First-principles data

Q: What does DFT (LDA) give for MgSn3 (Pm-3m)?
A: The mean atomic volume is 24.3 Å³/atom.

Task: estimate the MACE-MPA-0 (machine-learned potential) result for InGa2B2Sb5 (R3m).
Answer: mean atomic volume 26.1 Å³/atom

Q: What does DFT-PBEsol give for Al2SeS (P2/m) (remark: doubtful)?
A: The mean atomic volume is 24.5 Å³/atom.

Q: What does DFT-r2SCAN give for Hf4CrC2Te (P-6m2) (remark: doubtful)?
A: The mean atomic volume is 17.0 Å³/atom.

Q: What does DFT-r2SCAN give for SnGe2STe2 (P-3m1) (under 1 GPa)?
A: The mean atomic volume is 25.4 Å³/atom.

Q: What does DFT-r2SCAN give for Rh3Ni3Cu (Cm)?
A: The mean atomic volume is 12.3 Å³/atom.

Task: estimate the SevenNet-l3i5 (machine-learned potential) result for Cu3CoPtNi (P4mm).
Answer: mean atomic volume 12.3 Å³/atom

Q: What does DFT-PBEsol give for Fe5Co3PtNi (P4mm) (uniaxial [110] strain of -1%)?
A: The mean atomic volume is 11.4 Å³/atom.